With DFT-r2SCAN, we obtain for SrZn(SeO3)2 [P2_1/c] a hole mass along an axis tilted 21° from [10−1] of 6.8 mₑ, a m*h,b of 7.0 mₑ and a hole mass along an axis tilted 22° from [101] of 9.8 mₑ.

With r2SCAN+U, we obtain for BaSrFe2O6 [P4/mmm] a magnetic polarization J of 0.78 T and a spin polarization of the density of states at the Fermi level of 77 %.